- Ti₅NbFe₆ (Immm, #71): v2-sregTM magnetic moment per atom 0.02 μB/atom
- NiAg₂CuO₄ (P2/m, #10), biaxially strained by -0.5% in the (001) plane: PBEsol average DOS within approximately ±0.2 eV of the Fermi level 0.553 states/eV per atom, spin polarization ratio near the Fermi energy -20.03 %, maximum site-projected spin moment 0.500 μB
- ZrSPo (Pnma, #62): rVV10 bulk modulus B_0 29 GPa
- tetragonal CaWO₄: AM05 (remark: doubtful) hole effective mass (harmonic mean over directions) 2.151 m0
- CaMgTi₄O₁₀ (Amm2, #38), uniaxial [001] strain of -1%: LDA calculated band gap E_g 2.78 eV
- Al₂SiO₅ (Cmcm, #63): SCAN+rVV10 ΔH_f -3.24 eV per atom [observed: Al2SiO5 (sillimanite, Pnma): formation enthalpy = -2589.1 kJ/mol]
- Co₃Ga₂Ge₂ (R-3m, #166): PET-OMat-S (machine-learned potential) volume 13.2 Å^3/atom
- MgCd₂Te₃ (P3m1, #156): HSE06@PBE calculated min. direct gap 1.859 eV
- Ga₃Al₂P₄Sb (Imm2, #44), (001) plane strained biaxially by +4.5%, remaining dimensions unchanged: HSE06 calculated min. direct gap 1.391 eV, strain energy per atom 47.12 meV per atom, half-trace of the in-plane stress tensor (compression negative) 6.988 GPa
- Li₆PO₅I (F-43m, #216), biaxially strained by +1% in the (001) plane: DD-PBE0 calculated min. direct gap 8.228 eV
- Ni, biaxially strained by +1% in the (110) plane: OFR2 magnetic moment per atom 0.67 μB/atom [observed: unstrained Ni (Fm-3m): saturation moment per atom = 0.6 μB (bulk)]
- Cr₂Mn₃Al (P4/mmm, #123), biaxially strained by +0.75% in the (100) plane: r2SCAN volume 11.3 Å^3/atom
- Cu₂CdSnTe₄ (P1, #1): r²SCAN+SOC (remark: doubtful: it includes the strain energy of another functional's geometry) ΔH_f -0.21 eV per atom
- PbSnTe₂ (P-1, #2), ordered, space group P-1: PET-OMat-S (machine-learned potential) (remark: doubtful: it includes the strain energy of another functional's geometry) E − E(Amm2 ordering) -0.973 meV per atom
- Si₅S₆ (C2/m, #12): PBEsol ΔH_f -0.22 eV per atom
- IrRh2Fe3Pd2 (Fmmm): PBEsol magnetic moment per atom 1.29 μB/atom